Calculated properties

When V_Te× in Na₂TiTeO₆ (No. 146) (40-atom simulation cell) is calculated with GW (G₀W₀@r2SCAN), the calculated max. energy gap near EF is 1.866 eV and the calculated HOMO-LUMO energy gap ΔEHL is 1.673 eV.
When I_Se in Co₃Sn₂Se₂ (No. 166) (1 in every 8 substituted) is calculated with r2SCAN (remark: doubtful: it includes the strain energy of another functional's geometry), the substitutional energy is 1.35 eV.
We ran r2SCAN-L on Pb₂Sn₄TeSSe₄ (No. 65) (remark: doubtful: it includes the strain energy of another functional's geometry) and found that its formation energy from the elements is -0.44 eV atom⁻¹.
When the (0001) facet of V₄Mo₃ (No. 166) (18.6 Å thick film) is calculated with rMS-RPBEl, the calculated band gap Eg is 0.00 eV.
We ran AM05 on Hf₃TaO (No. 166) and found that its calculated band gap Eg is 0.00 eV.
We ran HSE06 on Zn substituting for Co in ZrIrCo4 (F-43m) (1 in 16) (remark: doubtful: it includes the strain energy of another functional's geometry) and found that its substitutional energy is -1.05 eV.
We ran PBEsol on NiAs-type SnCu (No. 194) and found that its D(E) averaged from about 0.4 eV below to about 0.4 eV above EF is 0.334 states/eV per atom.
We ran HSE06 on Cd_Ag (site 1 of 2) in Ba₂Ag (No. 157) (1 in every 9 substituted) and found that its D(E) averaged from about 0.4 eV below to about 0.4 eV above EF is 1.008 states/eV per atom.
We ran PBEsol on In2GaP2As (I-4m2) and found that its average volume per atom is 24.4 Å^3/atom.
When Hf₄GeC₂P (No. 187) is calculated with r2SCAN, the D(E) averaged from about 0.4 eV below to about 0.4 eV above EF is 0.297 states/eV per atom.
We ran PBEsol on Ti substituting for Mo (site 2 of 2) in Mo2Ir5Pt (Amm2) (1 in 8) and found that its D(E) averaged from about 0.4 eV below to about 0.4 eV above EF is 0.671 states/eV per atom.
When a 2D slab of SbSe₂ (No. 12) (2-layer stack) is calculated with TASK (remark: doubtful), the electron affinity χ is 3.33 eV.
We ran r2SCAN on the (110) facet of Ti₃WNi₂ (No. 123) (8.7 Å thick film) and found that its work function is 4.38 eV.
When Fe substituting for Mn in Y2ZnMnO6 (C2/m) (1 in 4) is calculated with PBEsol, the cell spin magnetic moment is 11 Bohr magnetons and the largest local magnetic moment (spin contribution) is 2.502 Bohr magnetons.
We ran SevenNet-0 (machine-learned potential) on Mg_In× (site 1 of 2) in MgIn₂HfO₆ (No. 146) (supercell size: 40 atoms, reference: pure elements) and found that its ΔEf is -1.15 eV.
When Ti8In (I4/mmm) is calculated with N12, the D(E) averaged from about 0.2 eV below to about 0.2 eV above EF is 1.341 states/eV per atom.
We ran HSE06 on the (111) facet of Pd₂Ni₆N (No. 225) (16.9 Å thick film) and found that its work function is 5.18 eV.
We ran PBEsol on a vanadium-on-Ti substitution in Ti₂Rh (No. 139) (1 in every 18 substituted) and found that its D(E) averaged from about 0.4 eV below to about 0.4 eV above EF is 0.623 states/eV per atom.
We ran PBEsol on the (100) facet of Fe₂Co₃Ni₂ (No. 12) (7.7 Å thick film) and found that its total magnetic moment per atom is 1.71 μB/atom.
When a slab cut parallel to the (100) plane of YAuCuSi₂ (~10 Å thick, outermost Au replaced by Ag) is calculated with HSE06, the D(E) averaged from about 0.2 eV below to about 0.2 eV above EF is 0.257 states/eV per atom.
When La₂Pt₈P (No. 8) is calculated with PBEsol, the D(E) averaged from about 0.4 eV below to about 0.4 eV above EF is 0.447 states/eV per atom.
We ran rev-vdW-DF2 on InGa3TeSe2S (Pm) and found that its incompressibility is 26 GPa.
When Au_Pd in PdPtNi₂Ge₂ (No. 99) (1 in every 4 substituted) is calculated with r2SCAN+SOC, the D(E) averaged from about 0.4 eV below to about 0.4 eV above EF is 0.281 states/eV per atom.
We ran PET-OMat-S (machine-learned potential) on the (010) facet of Ag₂SiTe₃ (No. 44) (19.4 Å thick film) and found that its specific surface energy is 0.13 J/m².